DFT results

Compound; Space group; System; Method; Remark; Result
InGaAsSb; Pmm2; neutral As interstitial, 32-atom cell, from the pure elements; PET-OMat-S+D3(BJ) (machine-learned potential); -; E_f 1.8 eV
ordered ZnS₀.₅Se₀.₅(112̄0) slab; #160; 5.8 Å thick layer; DFT-PBEsol; -; electron affinity (EA) 3.7 eV
graphite (C); #194; neutral interstitial fluorine atom (Fᵢ), 48-atom supercell; hybrid DFT (HSE06); doubtful; "net spin magnetization integrated over the cell 0.000 μ_B; maximum local spin moment 0.000 μ_B"
BiSnSbTe₄; #160; isolated sheet, 2L; r²SCAN+rVV10; doubtful; VBM depth below vacuum 4.9 eV
WHfO₄(100) slab; #119; 4.0 Å thick layer; DFT-PBE; -; WF 3.8 eV
ordered AlSe₀.₈₇₅S₀.₁₂₅; #6; iodine-on-selenium substitution (I_{Se}) (site 5 of 7), substituted fraction x = 1/14; r²SCAN+D3(BJ); -; "cell length a 6.460 Å; unit cell dimension b 3.732 Å; c-axis lattice parameter 16.59 Å; average bond length at the dopant site (3 nearest neighbors) 2.832 Å; ΔV/V (per-atom volumes) 1.308 %"
AlInCTe(112̄0) slab; #160; 5.3 Å thick layer; PBE+D4; -; WF 4.2 eV
Sr2Ge; Pnma; (010) surface, 5.1 Å film; DFT-PBEsol; -; "mean nearest-neighbour distance 3.051 Å; extent of the slab's atomic coordinates along the surface normal 2.852 Å; shortest interatomic distance 3.051 Å"
EuS; #225; -; DFT-PBEsol; doubtful; "near-Fermi-level density of states (DOS, window half-width ≈ 0.4 eV) 0.936 states/eV per atom; DOS spin polarization near E_F 80.74 %"
AgInAsI; R3m; (11-20) surface, 8.6 Å film; PET-OMat-S+D3(BJ) (machine-learned potential); -; surface energy σ 0.4 J m⁻²
Ag₃Na₅Se₄; #215; -; DFT-PBEsol; -; "harmonic mean of the directional hole effective masses 0.260 m_0; VRH shear modulus G 18.15 GPa; Young's modulus E in the Hill approximation 47.60 GPa; maximum zone-centre phonon frequency ω_max of the modelled cell 236.1 cm⁻¹; alloy formation enthalpy from the Fm3̄m parent compounds Na₂Se and Ag₂Se -8.857 meV per atom; Poisson's ratio (Voigt–Reuss–Hill average) 0.311"
Ta3CN2; Amm2; (010) surface, 18.5 Å film; DFT-PBE; -; near-Fermi-level density of states (DOS, window half-width ≈ 0.2 eV) 0.345 states/eV per atom
Mn2SbPSe6; R3; sheet, 2 layers; r²SCAN+rVV10; doubtful; WF 4.8 eV
CoAg; P4/mmm; -; DFT-PBEsol; -; volume per atom 14 A^3/atom
SnHfS₄; #156; neutral sulfur vacancy (V_{S}) (site 3 of 4), 24-atom supercell; r²SCAN+D3(BJ); doubtful: the moment doesn't fit the electron count, so bands are partly filled on this k-mesh; "net spin magnetization integrated over the cell 1.38 μ_B; maximum local spin moment 0.199 μ_B"
BiLiCl₂Br₂; #65; isolated sheet, 3L; PBE0@PBE; -; VBM depth below vacuum 7.7 eV
MgSn2O3; P21/m; (010) surface, 4.0 Å film; LAK; doubtful: it includes the strain energy of another functional's geometry; surface energy σ 0.4 J m⁻²
PtSeTe; #156; isolated sheet, 1 monolayer; DFT (LDA); doubtful; VBM depth below vacuum 5.8 eV
alpha-quartz BeF₂; -; aluminum-on-beryllium substitution (Al_{Be}), substituted fraction x = 1/9; DFT (LDA); -; "computed max. energy gap near E_F 5.395 eV; computed occupied-unoccupied gap 0.779 eV"
VAl(112̄0) slab; #187; 5.5 Å thick layer; DFT-PBEsol; -; "mean nearest-neighbour distance 2.512 Å; extent of the slab's atomic coordinates along the surface normal 4.179 Å; shortest interatomic distance 2.391 Å"
CeAgZnAs2; P3m1; Al substituting for Zn, 1 in 6; PET-OMat-S (machine-learned potential); -; substitution energy 0.2 eV
ordered Hg₀.₂₅Zn₀.₇₅S(010) slab; #8; 7.9 Å thick layer; PBEsol+D3(BJ); -; electron affinity (EA) 3.7 eV
SnTiS₄; #10; isolated sheet, 1 monolayer; DFT (LDA); -; WF 6.3 eV
YS; -; (001) thin film, roughly 11 Å in thickness, outermost Y sites occupied by Gd; DFT-PBEsol; -; WF 2.3 eV
LuGaO3; C2/m; (001) surface, 11.9 Å film; DFT-PBEsol; -; computed electronic band gap 1.6 eV
LaB₂C₂; #127; phosphorus-on-carbon substitution (P_{C}), 25% P doping; DFT-PBEsol; -; near-Fermi-level density of states (DOS, window half-width ≈ 0.4 eV) 0.223 states/eV per atom
BiSbSeTe₂; #160; isolated sheet, 1 monolayer; optB88-vdW; doubtful: it includes the strain energy of another functional's geometry; E_form -0.1 eV atom⁻¹
GaPtMn; #194; titanium-on-manganese substitution (Ti_{Mn}), 25% Ti doping; DFT (LDA); -; "near-Fermi-level density of states (DOS, window half-width ≈ 0.4 eV) 0.625 states/eV per atom; DOS spin polarization near E_F -15.76 %; net spin magnetization integrated over the cell 8.93 μ_B; maximum local spin moment 3.074 μ_B"
In₅AlN₂As₃Sb; #1; -; DFT (r2SCAN); -; "ρ 5.784 g/cm3; mean nearest-neighbour distance 2.293 Å; cell length a 6.595 Å; unit cell dimension b 6.997 Å; c-axis lattice parameter 7.006 Å; average distance d_avg from N to the 4 nearest atoms 2.215 Å"
ordered AlP₀.₅As₀.₂₅Sb₀.₂₅; #160; -; DFT-PBEsol; -; computed electronic band gap 0.2 eV
MnLaSi₂(001) slab; #63; 8.0 Å thick layer; DFT-PBEsol; -; "mean nearest-neighbour distance 2.510 Å; extent of the slab's atomic coordinates along the surface normal 6.232 Å; shortest interatomic distance 2.303 Å"
InAl2PAs2; I-4m2; (100) surface, 4.1 Å film; DFT-PBEsol; -; surface energy σ 0.6 J m⁻²